crystal & system & functional & remark & net areal density of Ru atoms added per cycle at 400 °C [atoms/nm²] \\
\hline
plasma-free ALD of Ru on Ru(10-15) with Ru(CH2=CHCH=CH2)(C6H5C2H5) dosed first and O2 second & doses: 10 Pa for 2 s then 100 Pa for 10 s, with 5 s purges, PhEt: ethylbenzene & a mean-field microkinetic model on RPBE//rev-vdW-DF2 (worse than guessing on published processes) & this model missed its lab check; every site acts as a step edge in the model; the precursor already loosens a ligand as it lands; the model has no sink for the precursor's carbon, so any that stays limits growth; saturation is unsure, as dense layers rebuild the surface; etching; that may be false, as this functional puts deposition too far uphill; the outcome rests on a by-product's vapour pressure, which is very unsure; etching may be this functional's error & -21000 \\